Calculated properties

When the H adatom on O-precovered, Si-terminated Mo3Si(110) (11.8 O/nm²) (surface cell area 1.35 nm²) is calculated with rev-vdW-DF2 (remark: the surface itself rearranges; the layer has a lower arrangement that the search missed), the minimum adsorbate–surface H–Si distance is 1.50 Å.